Calculations on Ga₂F₃ (No. 12) with GLLB-SC yield an electron effective mass of 0.68 m₀.

With vdW-DF, we obtain for Cd₃ZnTe₄ (No. 12) a calculated bandgap of 0.00 eV.

With r2SCAN+D3(BJ), we obtain for MgLa₂Te₄ (No. 166) an electron effective mass of 0.55 m₀.

Calculations on MnFe₂Al (No. 139) with AM05+SOC yield a calculated bandgap of 0.00 eV.

With r2SCAN+rVV10, we obtain for PbH2S2 (P-3m1) an atomic volume of 20.8 A^3/atom.

Calculations on PtV₂Ge₄ (No. 166) with HSE06 yield a DOS within ~0.2 eV of E_F of 0.282 states/eV per atom, an electron spin polarization in an energy window around E_F of 17.44 % and a largest local magnetic moment (spin contribution) of 2.238 Bohr magnetons.

Calculations on RbK2Cu3Bi2 (R-3m) with PBEsol yield a Debye temperature from elastic constants of 153.8 K.

Calculations on InGa₂AlAs₄ (No. 111) with PBEsol yield a Debye temperature from elastic constants of 310.8 K.

With rev-vdW-DF2, we obtain for LiYI₄ (No. 2) an E_f of -1.67 eV/atom.

With r2SCAN+D3(BJ)-ATM+SOC, we obtain for Xe (P63/mmc) a calculated E_g^dir of 6.510 eV. Measurements on Xe (solid, Fm-3m) find a band gap of 9.3 eV (55 K).

With PBEsol0, we obtain for TiZrSnSe₆ (No. 149) a calculated bandgap of 1.05 eV.

With HSE06+D3, we obtain for Al₂TeS₄ (No. 12) ([010], [100] shear strain component = +4.5%) an electron effective mass of 0.42 m₀.